1. VHf6C7 [C2/m], neutral Hf vacancy (Vac_Hf) (site 3 of 3), cell size N_atoms = 42: HSE06 (remark: doubtful: the average over energy may be far from the value at the Fermi level itself, and can even change the other way) N(E) within ~0.4 eV of E_F 0.154 states/eV per atom
2. CoY7I12 [R-3]: HSE06 theoretical largest E_g near the Fermi energy 1.661 eV, theoretical HOMO-LUMO energy gap ΔE_HL 0.831 eV
3. TaZrHf2S8 [Cm], As on the S site (AsS) (site 6 of 8), 1 of 16 replaced: HSE06+D3(BJ) ΔE_sub 2.0 eV
4. Ge2Si2C [Imm2], B on the Si site (BSi) (site 1 of 4), 1 of 20 replaced: HSE06 N(E) within ~0.4 eV of E_F 0.073 states/eV per atom